Computed values

4H-SiC in P63mc, Br on C's site, on the 2b site with 4 Si neighbours at a mean 1.88 Å | DD-RSH-CAM (remark: this charge state isn't settled) | nearest-neighbor Br-Si distance (charge state -1) 2.29 Å | off-centre displacement of the Br atom at charge -1 0.06 Å